DFT results

rev-vdW-DF2 gives an atomically thin sheet of Bi2OS2 (P4/nmm) (1-layer) an ionization potential of 5.28 eV.

GGA-PBE gives a neutral Mo vacancy in W3MoN4 (P3m1) (32-atom cell) a mean outward shift of the defect site's first shell of neighbours of 0.059 Å and a largest shift of a host atom of 0.235 Å.

SCAN predicts that the (10-10) surface of wurtzite AlN (P63mc) (8.1 Å film) has an ionization potential of 5.89 eV. Experimentally, AlN (P63mc) has an ionisation energy of 9.5 eV (air-exposed epitaxial film, unchanged after sputter and anneal, synchrotron ARUPS).

MACE-MPA-0 (machine-learned potential) gives CoPdPt2Ge2Si2 (I4mm) a shear modulus (Hill average) of 49.33 GPa, a Young's modulus (Hill average) of 134.5 GPa, a highest zone-centre vibration of the computed cell of 341.1 cm⁻¹ and an energy of mixing from PdPtGeSi and CoPtGeSi in the P4mm structure of 8.413 meV/atom.